First-principles data

We ran r2SCAN on Zn2GaNO2 in No. 36 (remark: without LO-TO splitting) and found that its highest optical phonon frequency at Γ is 721 cm⁻¹. When ScSn2TaO6 in Amm2 is calculated with HSE06, the calculated min. direct gap is 3.462 eV. When Ga2Se2S in No. 8 (biaxial ε∥ = -1.5%, (100) plane) is calculated with PBE0+SOC, the calculated energy band gap is 2.5 eV. We ran PET-OMat-S (machine-learned potential) on Ag4CaAs2 in No. 166 (in the Ag4CaSb2 lattice) (remark: without LO-TO splitting) and found that its highest optical phonon frequency at Γ is 138 cm⁻¹. When Mg6LaSc in No. 123 is calculated with r²SCAN-L, the mean density of states in a window of roughly ±0.2 eV centred on EF is 0.552 states/eV per atom. We ran vdW-DF on SrLaPd2Sb2 in No. 164 and found that its volume is 28 Å³ per atom. When Ti3AlN in No. 127 (in the Ti3GaN lattice) is calculated with PBEsol (remark: doubtful), the e-ph resistivity at room temperature (I ∥ ab) is 110.6 μΩ-cm, the phonon resistivity ρph parallel to c at room temperature is 59.46 μΩ-cm, the electron-phonon coupling constant λ is 0.306 and the electron mean free path λ (300 K) is 2.866 nm. We ran SevenNet-l3i5 (machine-learned potential) on AgLiHgSiTe4 in No. 82 (remark: without LO-TO splitting) and found that its highest optical phonon frequency at Γ is 337 cm⁻¹.